Calculations on Li2PtBi in F-43m with r²SCAN+rVV10 yield an energy of formation of -0.5 eV per atom.